Relaxed structures from a DFT study of Sb on Si's site next to Te on Si's site in Si (Fd-3m)

They can include metastable forms and reference structures, such as a clean host or a free molecule. Learned potentials proposed many of the starting structures, and made any amorphous part.

A periodic cell (SbSi214Te, charge +1), relaxed in HSE06:
216
Lattice="16.3327 0 0 0 0 16.3327 0 -16.3327 0" pbc="T T T"
Si 0.683 -15.647 0.685
Si 6.129 -15.648 0.684
Si 11.563 -15.648 0.688
Si 3.408 -12.927 0.686
Si 8.846 -12.927 0.68
Si 14.287 -12.924 0.688
Si 0.684 -10.188 0.699
Si 6.126 -10.207 0.681
Si 11.566 -10.207 0.68
Si 3.406 -7.487 0.679
Si 8.846 -7.486 0.681
Si 14.287 -7.49 0.684
Si 0.682 -4.766 0.681
Si 6.126 -4.767 0.679
Si 11.567 -4.769 0.686
Si 3.406 -2.042 0.681
Si 8.828 -2.044 0.699
Si 14.287 -2.044 0.685
Si 4.769 -14.288 2.041
Si 10.206 -14.285 2.044
Si 15.651 -14.287 2.042
Si 2.043 -11.564 2.04
Si 7.486 -11.567 2.041
Si 12.925 -11.566 2.044
Si 4.765 -8.847 2.04
Si 10.206 -8.847 2.041
Si 15.65 -8.842 2.045
Si 2.045 -6.129 2.037
Si 7.486 -6.126 2.041
Si 12.927 -6.13 2.041
Si 4.768 -3.405 2.037
Si 10.203 -3.404 2.04
Si 15.652 -3.406 2.038
Si 2.046 -0.68 2.038
Si 7.482 -0.678 2.045
Si 12.926 -0.679 2.042
Si 3.411 -15.653 3.394
Si 14.29 -15.651 3.399
Si 8.843 -15.648 3.398
Si 0.68 -12.922 3.395
Si 6.126 -12.928 3.401
Si 11.565 -12.925 3.405
Si 3.406 -10.209 3.401
Si 8.846 -10.207 3.401
Si 14.287 -10.204 3.398
Si 0.685 -7.496 3.392
Si 6.127 -7.488 3.4
Si 11.567 -7.487 3.401
Si 3.409 -4.77 3.393
Si 8.848 -4.767 3.401
Si 14.292 -4.772 3.394
Si 0.685 -2.046 3.393
Si 6.135 -2.045 3.392
Si 11.561 -2.041 3.395
Si 2.052 -14.279 4.743
Si 15.653 -6.149 4.739
Si 2.048 -3.409 4.747
Si 12.918 -3.413 4.743
Si 4.788 -0.681 4.739
Si 15.656 -0.684 4.749
Si 7.486 -14.288 4.758
Si 12.93 -14.29 4.758
Si 4.766 -11.567 4.761
Si 10.205 -11.566 4.765
Si 15.653 -11.559 4.754
Si 2.045 -8.851 4.759
Si 7.486 -8.847 4.762
Si 12.927 -8.847 4.758
Si 4.767 -6.128 4.76
Si 10.207 -6.127 4.76
Si 7.49 -3.405 4.759
Si 10.198 -0.681 4.754
Si 0.7 -15.652 6.088
Si 6.132 -15.653 6.116
Si 11.552 -15.644 6.109
Si 3.407 -12.93 6.12
Si 8.841 -12.927 6.119
Si 14.283 -12.913 6.109
Si 0.682 -10.207 6.121
Si 6.126 -10.209 6.121
Si 11.567 -10.202 6.119
Si 3.409 -7.494 6.118
Si 8.848 -7.487 6.121
Si 14.292 -7.493 6.116
Si 0.699 -4.809 6.078
Si 6.134 -4.77 6.118
Si 11.569 -4.768 6.12
Si 3.449 -2.06 6.078
Si 14.291 -2.061 6.088
Si 8.846 -2.042 6.121
Si 15.694 -14.26 7.439
Si 15.614 -3.504 7.384
Si 12.899 -0.723 7.439
Si 2.143 -0.642 7.384
Si 4.784 -14.279 7.475
Si 10.197 -14.282 7.484
Si 2.048 -11.566 7.479
Si 7.487 -11.564 7.484
Si 12.922 -11.558 7.484
Si 4.768 -8.851 7.482
Si 10.203 -8.848 7.484
Si 15.652 -8.849 7.481
Si 2.048 -6.141 7.479
Si 7.49 -6.129 7.482
Si 12.918 -6.145 7.475
Si 4.78 -3.409 7.479
Si 10.205 -3.408 7.479
Si 7.489 -0.68 7.481
Si 14.098 -15.459 8.657
Si 3.439 -15.652 8.827
Si 8.841 -15.647 8.844
Si 6.132 -12.922 8.847
Si 11.498 -12.859 8.836
Si 3.406 -10.207 8.845
Si 8.827 -10.188 8.843
Si 14.286 -10.202 8.844
Si 0.685 -7.495 8.842
Si 6.135 -7.496 8.842
Si 11.561 -7.492 8.847
Si 3.449 -4.81 8.827
Si 8.846 -4.766 8.845
Si 14.291 -4.799 8.827
Si 6.134 -2.046 8.842
Si 0.676 -12.907 8.851
Sb 0.607 -1.967 8.921
Si 11.546 -2.037 8.851
Si 2.088 -14.26 10.166
Si 7.485 -14.287 10.208
Si 12.838 -14.199 10.2
Si 4.773 -11.559 10.207
Si 15.645 -11.553 10.215
Si 10.167 -11.527 10.217
Si 2.046 -8.849 10.208
Si 7.482 -8.842 10.21
Si 12.926 -8.846 10.208
Si 4.788 -6.149 10.207
Si 10.198 -6.133 10.206
Si 15.656 -6.138 10.204
Si 2.144 -3.504 10.246
Si 7.489 -3.406 10.208
Si 12.9 -3.448 10.165
Si 4.778 -0.684 10.204
Si 10.192 -0.673 10.215
Te 15.034 -0.061 10.825
Si 6.128 -15.651 11.569
Si 11.555 -15.65 11.571
Si 3.417 -12.913 11.577
Si 8.839 -12.924 11.573
Si 14.289 -12.916 11.571
Si 0.683 -10.202 11.573
Si 6.129 -10.204 11.572
Si 11.563 -10.2 11.573
Si 3.411 -7.493 11.567
Si 8.843 -7.49 11.572
Si 14.29 -7.489 11.569
Si 0.7 -4.8 11.569
Si 6.133 -4.772 11.567
Si 11.552 -4.778 11.576
Si 3.439 -2.061 11.569
Si 8.842 -2.044 11.573
Si 0.869 -15.46 11.761
Si 14.099 -2.23 11.761
Si 4.769 -14.29 12.93
Si 10.199 -14.287 12.934
Si 2.043 -11.557 12.938
Si 7.483 -11.566 12.935
Si 12.926 -11.56 12.934
Si 4.769 -8.847 12.933
Si 10.206 -8.843 12.935
Si 15.651 -8.846 12.934
Si 2.052 -6.145 12.942
Si 7.486 -6.129 12.933
Si 12.93 -6.129 12.93
Si 4.785 -3.413 12.941
Si 10.197 -3.404 12.938
Si 7.485 -0.679 12.934
Si 15.66 -14.199 13.022
Si 15.695 -3.448 12.96
Si 2.088 -0.723 12.96
Si 12.838 -0.688 13.022
Si 3.417 -15.644 14.307
Si 8.839 -15.648 14.296
Si 14.289 -15.65 14.304
Si 6.122 -12.925 14.295
Si 11.569 -12.929 14.291
Si 3.408 -10.202 14.293
Si 8.846 -10.207 14.293
Si 14.287 -10.2 14.296
Si 0.68 -7.492 14.299
Si 6.126 -7.487 14.292
Si 11.565 -7.483 14.295
Si 3.407 -4.767 14.291
Si 8.841 -4.769 14.293
Si 14.283 -4.778 14.307
Si 0.676 -2.037 14.313
Si 6.132 -2.041 14.299
Si 0.691 -12.859 14.361
Si 11.498 -2.052 14.361
Si 2.043 -14.283 15.663
Si 7.483 -14.285 15.654
Si 12.926 -14.287 15.661
Si 4.762 -11.566 15.654
Si 10.208 -11.568 15.652
Si 15.642 -11.528 15.693
Si 2.043 -8.848 15.656
Si 7.486 -8.847 15.653
Si 12.925 -8.843 15.654
Si 4.766 -6.127 15.653
Si 10.205 -6.123 15.654
Si 15.653 -6.133 15.662
Si 2.048 -3.408 15.655
Si 7.487 -3.404 15.656
Si 12.922 -3.404 15.663
Si 4.773 -0.681 15.662
Si 10.167 -0.67 15.693
Si 15.645 -0.673 15.667
